First-principles data

Q: What does binary-encounter-Bethe (BEB) theory on Hartree-Fock orbitals with an ωB97M-V threshold give for gaseous SiCl(OH) (name: chloro(hydroxo)silicon) (remark: not checked against measurements)?
A: The total ionisation cross section σ_ion for 100 eV electrons is 7.49 Å², the total ionisation cross section σ_ion for 200 eV electrons is 5.89 Å², the total ionisation cross section σ_ion for 500 eV electrons is 3.43 Å² and the total ionisation cross section σ_ion for 1000 eV electrons is 2.07 Å².

Task: estimate the PBEsol (partly with r2SCAN force constants) + T-matrix and Boltzmann transport result for a vacancy on P's site in zinc-blende InP (F-43m) (charge +3, no free-carrier scattering, 1e20 defects/cm³) (remark: the same calculation in r2SCAN missed its lab check on dopants that give free carriers; the defect's scattering is probably a little low; a lower structure may have been missed; this charge state may not be the stable one).
Answer: LTC at 300 K with a 20 nm boundary MFP 2.87 W/m·K, LTC at 300 K with a 100 nm boundary MFP 4.98 W/m·K and LTC at 300 K with a 1000 nm boundary MFP 7.72 W/m·K

Q: What does r2SCAN+rVV10//rev-vdW-DF2 give for CH3CH2CH2* on Ni/Si-terminated NiSi(111) (remark: the same calculation in rev-vdW-DF2 missed its lab check)?
A: The reaction energy of formation from gaseous CH4 and gaseous H2 is 0.80 eV.

Task: estimate the transition-state theory on ωB97M-V//PBE0-D3(BJ) result for the gas-phase reaction Mo(NEtMe)6 + H2O → Mo(NEtMe)5(OH) + HNEtMe (remark: not checked against measurements; the barrier from the reactants' complex may be much higher).
Answer: log10(k′/s⁻¹), with k′ the pseudo-first-order rate constant at 100 Pa co-reactant and 200 °C -20.6, log10(k′/s⁻¹), with k′ the pseudo-first-order rate constant at 100 Pa co-reactant and 300 °C -16.8 and log10(k′/s⁻¹), with k′ the pseudo-first-order rate constant at 100 Pa co-reactant and 400 °C -14.2

Task: estimate the ωB97M-V//ωB97X-D3(BJ) result for the gas-phase addition MoO2F2 + CH3OH → MoO(CH3O)(OH)F2 (remark: not checked against measurements).
Answer: ΔH of reaction at 298 K -45.4 kJ/mol, reaction Gibbs free energy (T = 100 °C, p = 1 bar) 12.9 kJ/mol, reaction Gibbs free energy (T = 200 °C, p = 1 bar) 28.9 kJ/mol, reaction Gibbs free energy (T = 300 °C, p = 1 bar) 44.7 kJ/mol and reaction Gibbs free energy (T = 400 °C, p = 1 bar) 60.4 kJ/mol

Q: What does transition-state theory on ωB97M-V//r2SCAN+rVV10 give for HfCl4 adsorbed on a full inhibitor layer of bis(dimethylamino)dimethylsilane (bound by SiMe2(NMe2)2 + H* → SiC4H12N* + C2H7N; 2.3 per nm²) on hydroxylated monoclinic ZrO2(-111), with 4.5 bridging OH per nm² (1.33 nm² cell, gas at 10 Pa) (remark: not checked against measurements; the reference layer relaxed to a lower form; with estimated vibrations)?
A: The log10 θeq of the intact molecule at 250 °C, neglecting reactions is -9.5.

Task: estimate the LAK on r2SCAN geometries result for a Zn atom (bonded to 4 O; 2.61 Å from the defect) at an O vacancy (charge +2; the missing O was bonded to 4 Zn; nearest metals Zn at 2.2 Å, Zn at 2.3 Å, Zn at 2.5 Å, Zn at 2.6 Å and Zn at 2.7 Å) in amorphous 1:3:6 indium-gallium-zinc oxide (remark: such values missed their lab check; a learned potential made the glass).
Answer: ⁶⁷Zn quadrupolar coupling constant C_Q 38.8 MHz

Task: estimate the r2SCAN+rVV10 result for one HCl molecule in organosilicate glass (SiCOH) with one methyl group to three Si (modelled as Si30C10O55H30) (at one cell's bottleneck, centred 1.48 Å from the nearest atom of the undisturbed glass, closest contact H to H 1.78 Å) (remark: the glass is a bond-switching model; the top is approximate, as no saddle converged).
Answer: jump distance 5.8 Å, maximum net displacement of a glass atom in the jump over the barrier 0.2 Å, migration energy Em for that individual jump from its shallower side, computed with coarser settings 0.40 eV and activation energy for that single hop out of the deeper well (coarser computational settings) 0.46 eV

Task: estimate the HSE06+D3(BJ)//r2SCAN+rVV10 result for a single tungsten adatom on a bare GaN(10-10) surface (without surface reaction) (remark: the same calculation in r2SCAN+rVV10 missed its lab check).
Answer: energy gain on adsorption of an isolated atom, E(slab) + E(free atom) − E(adatom/slab) 4.08 eV

Task: estimate the HISS result for an O vacancy with added H and F near the interface of amorphous Al2O3 on amorphous InGaZnO4 (1.5 Å into the amorphous InGaZnO4 from interface 1) (remark: one site in one model; a nearby site is lower; a lower state of another sort isn't counted; a lower structure may be missing; not checked against measurements).
Answer: binding energy (positive if bound) relative to a free H atom and a free F atom (charge +2 before and after) 8.80 eV, binding energy (positive if bound) relative to a free H atom and a free F atom (Fermi level at the VBM of amorphous InGaZnO4) 8.80 eV and binding energy (positive if bound) relative to a free H atom and a free F atom (Fermi level at mid-gap of amorphous InGaZnO4) 8.80 eV

Q: What does HSE06 on r2SCAN geometries give for an O atom (bonded to 1 In, 1 Ga and 1 Zn; 3.70 Å from the defect) at interstitial H (charge +1; as a hydroxyl; nearest metals Ga at 2.2 Å, Zn at 2.3 Å, Zn at 2.4 Å, In at 3.1 Å and Ga at 3.1 Å) in InGaZnO4 (amorphous, low density, 4.75 g/cm³) (remark: such values missed their lab check; a learned potential made the glass; includes a lasting rearrangement of the glass)?
A: The ¹⁷O C_Q is 5.73 MHz.

Q: What does r2SCAN+rVV10 give for a Ti atom (bonded to 4 N, and to O of the surface) of intact adsorbed Ti(NMe2)4 on Ru(0001)-(2×2) with 0.25 ML of O in hcp sites (at a coverage of 0.99/nm²)?
A: The minimum Ti–N bond length is 1.90 Å, the maximum bond distance r_max(Ti–N) is 2.15 Å, the Ti(adsorbate)-O(surface) bond distance is 1.97 Å and the z − z(top heavy atom of the adsorbate-free surface) is 1.8 Å.

Q: What does ωB97X-D3(BJ) give for the gas-phase protolysis CoCp2 + CH3OH → Co(CH3O)Cp + CpH?
A: The doublet TS entropy relative to isolated reactants (T = 298 K, p = 1 bar) is -156.9 J/(mol K) and the ZPE(TS) − ΣZPE(isolated reactants) for the doublet path is -5.0 kJ/mol.

Task: estimate the LDA result for wurtzite ZnO with Mg on 66.7% of the cation sites ((0001) film at -2% biaxial strain, one quasi-random Mg32Zn16O48 cell, uniform polarization reversal through the layered hexagonal structure) (remark: not checked against measurements).
Answer: polarization switching barrier 272.2 meV per formula unit and energy offset of the reversed-polarization state from the starting state, without dopant migration -0.3 meV per formula unit

Task: estimate the r2SCAN+rVV10 result for polar orthorhombic (Pca21) ZrO2 with In on 6.25% of the cation sites and compensating vacancies on 1.56% of the O sites (cell and ions relaxed to zero stress, single Zr30In2O63 SQS cell).
Answer: direction-averaged clamped-strain static permittivity 24.6, clamped static relative permittivity along a (long axis) 20.8, clamped static relative permittivity along b 25.8 and static dielectric constant along the polar c axis at fixed strain 27.3

Q: What does r2SCAN on r2SCAN+rVV10 geometries give for the reaction Si-H + HF → Si-F + H2 of one molecule with one Si-H bond in Si40C44H60 model of a-SiC:H at 42 at% H (for one typical Si–H bond of length 1.51 Å, with Si bound to 1 H and 3 C and the departing H bound to 1 Si) (remark: barely checked against measurements; the glass is a bond-switching model; probably about 0.2 eV too low, to judge by coupled cluster on molecules)?
A: The barrier height ΔE‡ relative to the infinitely separated molecule and glass is 1.39 eV and the activation energy Ea from the lowest-energy pre-reaction state at the bond is 1.61 eV.